Calculated properties

- Cr4BC (I422, tetragonal): TPSS (remark: doubtful: it includes the strain energy of another functional's geometry) formation energy referenced to the I4/mcm phases of Cr2B and Cr2C -0.697 meV/atom